{"formula": "am-Ga2O3", "case": "H on metal at an O vacancy holding two H (charge +2)", "xc": "r2SCAN", "remark": "such values missed their lab check, which had only other elements; a learned potential made the glass", "mean magnitude of the ²H quadrupolar coupling constant C_Q over 8 sites [MHz]": 0.073, "minimum magnitude of the ²H quadrupolar coupling constant C_Q over 8 sites [MHz]": 0.058, "upper end of the range of ²H C_Q magnitudes at 8 sites [MHz]": 0.098, "1σ width of the distribution of ²H quadrupolar coupling (C_Q) magnitudes over 8 sites [MHz]": 0.015}
{"formula": "amorphous Ga-Zn oxide (Ga:Zn = 2:1)", "case": "hydroxyl's H at interstitial H (charge +1)", "xc": "r2SCAN", "remark": "such values missed their lab check, which had only other elements; a learned potential made the glass; some sites include a lasting rearrangement of the glass", "mean abs(C_Q) for ²H over the 8 sites whose O is coordinated to 1 Ga + 2 Zn [MHz]": 0.248}
{"formula": "amorphous In-Ga-Zn-O (In:Ga:Zn = 4:2:3)", "case": "H on metal at interstitial H (charge -1)", "xc": "LAK on r2SCAN geometries", "remark": "such values missed their lab check, which had only other elements; a learned potential made the glass; some sites include a lasting rearrangement of the glass; most sites probably have a lower form", "mean magnitude of the ²H quadrupolar coupling constant C_Q over 24 sites [MHz]": 0.058, "minimum magnitude of the ²H quadrupolar coupling constant C_Q over 24 sites [MHz]": 0.035, "upper end of the range of ²H C_Q magnitudes at 24 sites [MHz]": 0.076, "1σ width of the distribution of ²H quadrupolar coupling (C_Q) magnitudes over 24 sites [MHz]": 0.012, "mean absolute value of C_Q(H-2) over the 6 sites bonded to 1 In plus 1 Zn [MHz]": 0.067}
{"formula": "amorphous In-Ga-Zn-O (In:Ga:Zn = 2:1:2)", "case": "H on metal at an O vacancy holding one H (charge -1; with two electrons trapped on metals)", "xc": "HSE06 on r2SCAN geometries", "remark": "such values missed their lab check, which had only other elements; a learned potential made the glass; most sites may ionize in a larger cell; some sites aren't minima in HSE06; some sites include a lasting rearrangement of the glass; most sites are probably less stable than at charge +1", "mean magnitude of the ²H quadrupolar coupling constant C_Q over 25 sites [MHz]": 0.064, "minimum magnitude of the ²H quadrupolar coupling constant C_Q over 25 sites [MHz]": 0.032, "upper end of the range of ²H C_Q magnitudes at 25 sites [MHz]": 0.102, "1σ width of the distribution of ²H quadrupolar coupling (C_Q) magnitudes over 25 sites [MHz]": 0.019, "mean absolute value of C_Q(H-2) over the 4 sites bonded to 1 Ga plus 1 Zn [MHz]": 0.079, "mean abs(C_Q) of ²H over 5 sites coordinated by 2 In [MHz]": 0.059}
{"formula": "amorphous In-Ga-O with In:Ga = 1:5", "case": "H on metal at interstitial H (charge -1)", "xc": "r2SCAN", "remark": "such values missed their lab check, which had only other elements; a learned potential made the glass; some sites include a lasting rearrangement of the glass; most sites probably have a lower form", "mean absolute value of C_Q(H-2) over the 9 sites bonded to 1 In plus 1 Ga [MHz]": 0.067}
{"formula": "amorphous In-Zn-O with In:Zn = 1:2", "case": "H on metal at interstitial H (charge -1)", "xc": "HSE06 on r2SCAN geometries", "remark": "such values missed their lab check, which had only other elements; a learned potential made the glass; some sites may ionize in a larger cell; some sites aren't minima in HSE06; some sites include a lasting rearrangement of the glass; most sites probably have a lower form", "mean magnitude of the ²H quadrupolar coupling constant C_Q over 28 sites [MHz]": 0.054, "minimum magnitude of the ²H quadrupolar coupling constant C_Q over 28 sites [MHz]": 0.030, "upper end of the range of ²H C_Q magnitudes at 28 sites [MHz]": 0.102, "1σ width of the distribution of ²H quadrupolar coupling (C_Q) magnitudes over 28 sites [MHz]": 0.018, "mean absolute value of C_Q(H-2) over the 3 sites bonded to 2 In plus 1 Zn [MHz]": 0.036, "mean absolute value of C_Q(H-2) over the 10 sites bonded to 1 In plus 1 Zn [MHz]": 0.064}
{"formula": "amorphous Ga-Zn-O with Ga:Zn = 1:2", "case": "hydroxyl's H at interstitial H (charge +1)", "xc": "LAK on r2SCAN geometries", "remark": "such values missed their lab check, which had only other elements; a learned potential made the glass; most sites include a lasting rearrangement of the glass", "mean magnitude of the ²H quadrupolar coupling constant C_Q over 27 sites [MHz]": 0.235, "minimum magnitude of the ²H quadrupolar coupling constant C_Q over 27 sites [MHz]": 0.117, "upper end of the range of ²H C_Q magnitudes at 27 sites [MHz]": 0.294, "1σ width of the distribution of ²H quadrupolar coupling (C_Q) magnitudes over 27 sites [MHz]": 0.047, "mean abs(C_Q) for ²H over the 7 sites whose O is coordinated to 1 Ga + 1 Zn [MHz]": 0.211, "mean abs(C_Q) for ²H over the 6 sites whose O is coordinated to 1 Ga + 2 Zn [MHz]": 0.206}
{"formula": "amorphous In-Zn oxide (In:Zn = 2:1)", "case": "H on metal at an O vacancy holding two H (charge 0)", "xc": "HSE06 on r2SCAN geometries", "remark": "such values missed their lab check, which had only other elements; a learned potential made the glass; some sites aren't minima in HSE06; some sites include a lasting rearrangement of the glass", "mean magnitude of the ²H quadrupolar coupling constant C_Q over 16 sites [MHz]": 0.057, "minimum magnitude of the ²H quadrupolar coupling constant C_Q over 16 sites [MHz]": 0.035, "upper end of the range of ²H C_Q magnitudes at 16 sites [MHz]": 0.079, "1σ width of the distribution of ²H quadrupolar coupling (C_Q) magnitudes over 16 sites [MHz]": 0.012, "mean abs(C_Q) of ²H over 10 sites coordinated by 2 In [MHz]": 0.054, "mean absolute value of C_Q(H-2) over the 3 sites bonded to 1 In plus 1 Zn [MHz]": 0.067}
{"formula": "amorphous In-Ga-Zn-O (In:Ga:Zn = 4:1:1)", "case": "H on metal at an O vacancy holding two H (charge +2)", "xc": "r2SCAN", "remark": "such values missed their lab check, which had only other elements; a learned potential made the glass; some sites aren't minima in HSE06; some sites include a lasting rearrangement of the glass", "mean magnitude of the ²H quadrupolar coupling constant C_Q over 7 sites [MHz]": 0.029, "minimum magnitude of the ²H quadrupolar coupling constant C_Q over 7 sites [MHz]": 0.017, "upper end of the range of ²H C_Q magnitudes at 7 sites [MHz]": 0.050, "1σ width of the distribution of ²H quadrupolar coupling (C_Q) magnitudes over 7 sites [MHz]": 0.011, "mean abs(C_Q) of ²H over 3 sites coordinated by 2 In [MHz]": 0.034, "mean abs(C_Q) of ²H over 3 sites coordinated by 3 In [MHz]": 0.029}
{"formula": "amorphous In-Ga-Zn-O (In:Ga:Zn = 3:1:2)", "case": "H on metal at an O vacancy holding one H (charge +1)", "xc": "LAK on r2SCAN geometries", "remark": "such values missed their lab check, which had only other elements; a learned potential made the glass; some sites aren't minima in HSE06; some sites include a lasting rearrangement of the glass", "mean magnitude of the ²H quadrupolar coupling constant C_Q over 21 sites [MHz]": 0.051, "minimum magnitude of the ²H quadrupolar coupling constant C_Q over 21 sites [MHz]": 0.031, "upper end of the range of ²H C_Q magnitudes at 21 sites [MHz]": 0.076, "1σ width of the distribution of ²H quadrupolar coupling (C_Q) magnitudes over 21 sites [MHz]": 0.013}